1. rhombohedral CuGaW2O6 in R3, -0.8% biaxial strain in the (0001) plane: r²SCAN+SOC average volume per atom 10.4 A^3/atom
2. tetragonal LuZnGa2 in P4/mmm: SevenNet-0 (machine-learned potential) average volume per atom 18.5 A^3/atom
3. tetragonal VIr3Al2 in P4/mmm: r2SCAN average volume per atom 13.5 A^3/atom
4. tetragonal MgTaRh2 in I4/mmm: OFR2 average volume per atom 15.0 A^3/atom
5. tetragonal AgCuZnSiSe4 in I-4: SCAN+rVV10 average volume per atom 22.2 A^3/atom
6. cubic Ni4In5Sn3 in P-43m: HSE06 average volume per atom 19.5 A^3/atom
7. CdPbF6 in R-3, +1.5% biaxial strain in the (0001) plane: PBEsol average volume per atom 16.6 A^3/atom
8. Ag4Br3I in Pm-3m: r2SCAN average volume per atom 25.4 A^3/atom